Computed values

Compound & Space group & Case & Functional & Result \\
\hline
cobalt ferrite (CoFe$_{2}$O$_{4}$) & Imma & double counting: following, kelvin: 600 & PBEsol+DMFT at 600 K, paramagnetic & DMFT gap in the paramagnetic phase 4.0 eV; DMFT long-time local moment along one axis in the paramagnetic state, maximum over sites 4.7 μB; max. local √⟨m_z²⟩ (DMFT) 4.76 μB \\
Hg3(HF2)F & C2/m & - & r²SCAN+D4 & net magnetization 0.00 μ_B/atom \\
TlLaHf$_{2}$S$_{6}$ & C2/m & - & r2SCAN meta-GGA & net magnetization 0.00 μ_B/atom \\
CoZnAl$_{2}$ & P4/mmm & - & r2SCAN meta-GGA & enthalpy of formation -0.23 eV per atom \\
Y$_{6}$Fe$_{14}$Co$_{8}$Al & Fm$\bar{3}$m & - & r2SCAN meta-GGA & net magnetization 1.57 μ_B/atom \\
Rh$_{2}$MoO$_{6}$ & P$\bar{3}$1m & - & HSE06 hybrid DFT & computed band-gap energy 0.78 eV \\
LiMnVO$_{4}$ & Imma & - & r²SCAN+U & computed minimum direct band gap 2.09 eV \\
TlFeSe$_{2}$ & C2/m & transition: Néel & r²SCAN linear response, mean field & mean-field Néel temperature T_N from linear-response theory 1921 K \\